Calculated properties

1. m-hafnium oxide, Sn_Hf–Ta_Hf center, charge 0, spin 1/2, about C1 symmetry, nucleus: Hf with 7 O at 2.05 to 2.24 Å, 3.96 Å from the atom with the most spin: DD-PBE0 on HSE06 geometries (remark: hardly checked against measurements for such a metal; this charge is never the stable one; the isotropic part lacks core polarization) isotropic component of the ¹⁷⁷Hf hyperfine tensor 7.24 MHz, ¹⁷⁷Hf anisotropic hyperfine parameter b (A∥ = a + 2b) 0.73 MHz